Calculations on a Ga atom (with a share of the trapped electrons; neighbours O at 1.86, 1.87 and 1.88 Å; nearest metal Zn at 2.58 Å; 1.71 Å from the defect) at an O vacancy with one H 2.9 Å away (charge -1; as H on metal; the missing O was bonded to 1 Ga and 3 Zn; the metals nearest to the vacant site are Zn at 1.7 Å, Ga at 1.7 Å, Zn at 1.7 Å, Zn at 2.6 Å and Zn at 2.9 Å) in amorphous InGaZnO_x (In/Ga/Zn molar ratio 1/3/6) with r²SCAN (remark: not checked against measurements; a learned potential made the glass; metals trap two of the electrons, and in HSE06 such forms are almost never as stable as charge +1; without the cell's charged background, about 0.2 eV higher per unit of positive charge; with the core hole its sign may differ) yield a ΔEB(Ga 1s, initial state) with respect to the pristine-film Ga average of -0.15 eV and a Ga 1s binding energy shift without final-state effects, relative to the same atom in the absence of the defect of 0.04 eV.

With r²SCAN, we obtain for a Ga atom (bonded to 4 O; 3.16 Å from the defect) at an O vacancy holding one H (charge +1; as H on metal; the missing O was bonded to 1 In and 2 Zn; nearest metals Zn at 1.9 Å, Zn at 1.9 Å, In at 2.8 Å, Ga at 3.2 Å and Ga at 3.4 Å) in amorphous InGaZnO_x (In/Ga/Zn molar ratio 1/1/2) (remark: not checked against measurements; a learned potential made the glass; without the cell's charged background, about 0.2 eV higher per unit of positive charge; with the core hole its sign may differ) a ΔEB(Ga 1s, initial state) with respect to the pristine-film Ga average of 0.30 eV and a Ga 1s binding energy shift without final-state effects, relative to the same atom in the absence of the defect of 0.30 eV.

With r²SCAN, we obtain for a Ga atom (bonded to 5 O; to 6 O without the defect; 3.25 Å from the defect) at an O vacancy holding one H (charge -1; as H on metal; the missing O was bonded to 1 In, 2 Ga and 1 Zn; nearest metals Zn at 2.1 Å, In at 2.2 Å, Ga at 2.2 Å, Ga at 2.8 Å and Zn at 3.1 Å) in amorphous InGaZnO_x (In/Ga/Zn molar ratio 1/4/1) (remark: not checked against measurements; a learned potential made the glass; it may ionize in a larger cell; metals trap two of the electrons, and in HSE06 such forms are almost never as stable as charge +1; without the cell's charged background, about 0.2 eV higher per unit of positive charge; with the core hole its sign may differ) a ΔEB(Ga 1s, initial state) with respect to the pristine-film Ga average of -0.18 eV and a Ga 1s binding energy shift without final-state effects, relative to the same atom in the absence of the defect of -0.14 eV.

Calculations on a Ga atom (bonded to 4 O; 3.31 Å from the defect) at an O vacancy holding one H (charge +1; as H on metal; the missing O was bonded to 2 In, 1 Ga and 1 Zn; nearest metals In at 2.0 Å, Zn at 2.1 Å, In at 2.4 Å, Ga at 3.0 Å and Ga at 3.3 Å) in amorphous InGaZnO_x (In/Ga/Zn molar ratio 1/3/2) with r²SCAN (remark: not checked against measurements; a learned potential made the glass; without the cell's charged background, about 0.2 eV higher per unit of positive charge; with the core hole its sign may differ) yield a ΔEB(Ga 1s, initial state) with respect to the pristine-film Ga average of 0.11 eV and a Ga 1s binding energy shift without final-state effects, relative to the same atom in the absence of the defect of 0.10 eV.

With r²SCAN, we obtain for a Ga atom (with a share of the trapped electrons; neighbours O at 1.85, 1.91 and 1.98 Å; nearest metal Ga at 2.44 Å; 4.99 Å from the defect) at interstitial H (charge -1; as a hydroxyl; nearest metals Ga at 2.6 Å, Ga at 2.6 Å, Ga at 2.7 Å, Ga at 2.8 Å and Ga at 3.0 Å) in In-Ga-O in the amorphous phase (In:Ga at. ratio 1:5) (remark: not checked against measurements; a learned potential made the glass; metals trap two of the electrons, and in HSE06 such forms are almost never as stable as charge +1; includes a lasting rearrangement of the glass; without the cell's charged background, about 0.2 eV higher per unit of positive charge; with the core hole its sign may differ) a ΔEB(Ga 1s, initial state) with respect to the pristine-film Ga average of 0.40 eV and a Ga 1s binding energy shift without final-state effects, relative to the same atom in the absence of the defect of -0.03 eV.

Calculations on a Ga atom (bonded to 6 O; 3.48 Å from the defect) at an O vacancy (charge 0; the missing O was bonded to 3 Ga; nearest metals Ga at 1.5 Å, Ga at 1.6 Å, Ga at 2.1 Å, Ga at 3.2 Å and Ga at 3.4 Å) in amorphous Ga2O3 with r²SCAN (remark: not checked against measurements; a learned potential made the glass; with the core hole its sign may differ) yield a ΔEB(Ga 1s, initial state) with respect to the pristine-film Ga average of -0.63 eV and a Ga 1s binding energy shift without final-state effects, relative to the same atom in the absence of the defect of -0.09 eV.

With r²SCAN, we obtain for a Ga atom (bonded to 4 O; 3.74 Å from the defect) at an O vacancy holding one H (charge +1; as H on metal; the missing O was bonded to 4 Zn; nearest metals Zn at 1.9 Å, Zn at 1.9 Å, Zn at 1.9 Å, Zn at 2.2 Å and Ga at 3.4 Å) in amorphous InGaZnO_x (In/Ga/Zn molar ratio 5/1/6) (remark: not checked against measurements; a learned potential made the glass; without the cell's charged background, about 0.2 eV higher per unit of positive charge; with the core hole its sign may differ) a ΔEB(Ga 1s, initial state) with respect to the pristine-film Ga average of 0.47 eV and a Ga 1s binding energy shift without final-state effects, relative to the same atom in the absence of the defect of 0.07 eV.

Calculations on a Ga atom (bonded to 5 O; to 4 O without the defect; 3.67 Å from the defect) at an O vacancy (charge 0; the missing O was bonded to 3 Ga; nearest metals Ga at 1.4 Å, Ga at 1.6 Å, Ga at 2.6 Å, Ga at 3.3 Å and Ga at 3.3 Å) in Ga-Zn-O in the amorphous phase (Ga:Zn at. ratio 5:1) with r²SCAN (remark: not checked against measurements; a learned potential made the glass; includes a lasting rearrangement of the glass; with the core hole its sign may differ) yield a ΔEB(Ga 1s, initial state) with respect to the pristine-film Ga average of 0.13 eV and a Ga 1s binding energy shift without final-state effects, relative to the same atom in the absence of the defect of -0.22 eV.

Calculations on a Ga atom (bonded to 5 O; to 6 O without the defect; 3.64 Å from the defect) at an O vacancy holding one H (charge -1; as H on metal; the missing O was bonded to 1 Ga and 3 Zn; nearest metals Zn at 1.6 Å, Zn at 1.8 Å, Ga at 1.9 Å, Zn at 2.0 Å and In at 3.4 Å) in amorphous InGaZnO4 with r²SCAN (remark: not checked against measurements; a learned potential made the glass; metals trap two of the electrons, and in HSE06 such forms are almost never as stable as charge +1; without the cell's charged background, about 0.2 eV higher per unit of positive charge; with the core hole its sign may differ) yield a ΔEB(Ga 1s, initial state) with respect to the pristine-film Ga average of 0.08 eV and a Ga 1s binding energy shift without final-state effects, relative to the same atom in the absence of the defect of 0.06 eV.

Calculations on a Ga atom (bonded to 4 O; 3.79 Å from the defect) at interstitial H (charge -1; as a hydroxyl; nearest metals Ga at 2.4 Å, In at 2.8 Å, In at 3.0 Å, In at 3.2 Å and Ga at 3.2 Å) in amorphous InGaZnO_x (In/Ga/Zn molar ratio 3/2/1) with r²SCAN (remark: not checked against measurements; a learned potential made the glass; it may ionize in a larger cell; metals trap two of the electrons, and in HSE06 such forms are almost never as stable as charge +1; includes a lasting rearrangement of the glass; without the cell's charged background, about 0.2 eV higher per unit of positive charge; with the core hole its sign may differ) yield a ΔEB(Ga 1s, initial state) with respect to the pristine-film Ga average of -0.08 eV and a Ga 1s binding energy shift without final-state effects, relative to the same atom in the absence of the defect of -0.01 eV.

Calculations on a Ga atom (bonded to 4 O; 3.93 Å from the defect) at interstitial H (charge -1; as a hydroxyl; nearest metals Ga at 2.4 Å, Ga at 2.6 Å, In at 2.6 Å, Ga at 2.7 Å and In at 3.0 Å) in In-Ga-O in the amorphous phase (In:Ga at. ratio 1:2) with r²SCAN (remark: not checked against measurements; a learned potential made the glass; metals trap two of the electrons, and in HSE06 such forms are almost never as stable as charge +1; without the cell's charged background, about 0.2 eV higher per unit of positive charge; with the core hole its sign may differ) yield a ΔEB(Ga 1s, initial state) with respect to the pristine-film Ga average of 0.19 eV and a Ga 1s binding energy shift without final-state effects, relative to the same atom in the absence of the defect of 0.09 eV.

With r²SCAN, we obtain for a Ga atom (bonded to 5 O; 3.80 Å from the defect) at an O vacancy (charge +2; the missing O was bonded to 1 In and 2 Ga; nearest metals Ga at 1.8 Å, Ga at 2.3 Å, In at 2.5 Å, In at 3.1 Å and In at 3.4 Å) in In-Ga-O in the amorphous phase (In:Ga at. ratio 1:1) (remark: not checked against measurements; a learned potential made the glass; without the cell's charged background, about 0.2 eV higher per unit of positive charge; with the core hole its sign may differ) a ΔEB(Ga 1s, initial state) with respect to the pristine-film Ga average of -0.04 eV and a Ga 1s binding energy shift without final-state effects, relative to the same atom in the absence of the defect of 0.13 eV.

Calculations on a Ga atom (bonded to 6 O; to 5 O without the defect; 3.68 Å from the defect) at an O vacancy (charge +2; the missing O was bonded to 2 Ga and 1 Zn; nearest metals Zn at 1.7 Å, Ga at 2.2 Å, Ga at 2.6 Å, Ga at 3.1 Å and Zn at 3.1 Å) in amorphous Ga-Zn oxide (Ga:Zn = 2:1) with r²SCAN (remark: not checked against measurements; a learned potential made the glass; includes a lasting rearrangement of the glass; without the cell's charged background, about 0.2 eV higher per unit of positive charge; with the core hole its sign may differ) yield a ΔEB(Ga 1s, initial state) with respect to the pristine-film Ga average of -0.31 eV and a Ga 1s binding energy shift without final-state effects, relative to the same atom in the absence of the defect of -0.08 eV.

With r²SCAN, we obtain for a Ga atom (bonded to 4 O; 3.94 Å from the defect) at interstitial H (charge +1; as a hydroxyl; nearest metals In at 2.6 Å, In at 2.6 Å, In at 2.6 Å, Ga at 2.7 Å and In at 2.8 Å) in amorphous InGaZnO_x (In/Ga/Zn molar ratio 3/1/1) (remark: not checked against measurements; a learned potential made the glass; includes a lasting rearrangement of the glass; without the cell's charged background, about 0.2 eV higher per unit of positive charge; with the core hole its sign may differ) a ΔEB(Ga 1s, initial state) with respect to the pristine-film Ga average of 0.18 eV and a Ga 1s binding energy shift without final-state effects, relative to the same atom in the absence of the defect of -0.01 eV.

With r²SCAN, we obtain for a Ga atom (bonded to 4 O; 3.56 Å from the defect) at an O vacancy holding two H (charge +2; as one H on metal and a hydroxyl; the missing O was bonded to 1 In and 2 Ga; nearest metals Ga at 1.9 Å, In at 1.9 Å, Ga at 3.1 Å, Ga at 3.2 Å and Ga at 3.6 Å) in amorphous InGaZnO_x (In/Ga/Zn molar ratio 2/3/1) (remark: not checked against measurements; a learned potential made the glass; includes a lasting rearrangement of the glass; without the cell's charged background, about 0.2 eV higher per unit of positive charge; with the core hole its sign may differ) a ΔEB(Ga 1s, initial state) with respect to the pristine-film Ga average of 0.47 eV and a Ga 1s binding energy shift without final-state effects, relative to the same atom in the absence of the defect of 0.14 eV.

Calculations on a Ga atom (bonded to 4 O; 3.69 Å from the defect) at an O vacancy holding one H (charge -1; as H on metal; the missing O was bonded to 2 Ga and 1 Zn; nearest metals Ga at 1.9 Å, Zn at 2.1 Å, Ga at 2.6 Å, Zn at 3.0 Å and Zn at 3.1 Å) in Ga-Zn-O in the amorphous phase (Ga:Zn at. ratio 1:1) with r²SCAN (remark: not checked against measurements; a learned potential made the glass; metals trap two of the electrons; without the cell's charged background, about 0.2 eV higher per unit of positive charge; with the core hole its sign may differ) yield a ΔEB(Ga 1s, initial state) with respect to the pristine-film Ga average of 0.36 eV and a Ga 1s binding energy shift without final-state effects, relative to the same atom in the absence of the defect of -0.33 eV.